Computed values

1. PdSb2 (space group Pa-3), (001) surface, 12.9 Å film: rev-vdW-DF2 D(E) averaged from about 0.2 eV below to about 0.2 eV above EF 0.298 states/eV per atom
2. LaCu2Si2 (space group I4/mmm), (100) surface, 8.2 Å film: r²SCAN D(E) averaged from about 0.2 eV below to about 0.2 eV above EF 0.444 states/eV per atom